With HSE06, we obtain for ordered Sn0.2Si0.8 [I4_1/amd] a calculated lowest direct bandgap of 0.782 eV, a Hill-averaged shear modulus GH of 55.69 GPa, an aggregate Young's modulus Y (VRH) of 136.6 GPa, an elastic stiffness constant C11 of 165.2 GPa, an elastic stiffness constant C12 of 29.19 GPa and an elastic stiffness constant C13 of 54.47 GPa. Calculations on B7N5P2 [R3m] (-1.5% biaxial strain in the (11-20) plane) with PBEsol yield a density of electronic states g(E) within roughly 0.4 eV on either side of the Fermi level of 0.070 states/eV per atom, an E(ε) − E(0) of 8.175 meV atom⁻¹ and a mean biaxial stress (tension positive) of -11.76 GPa.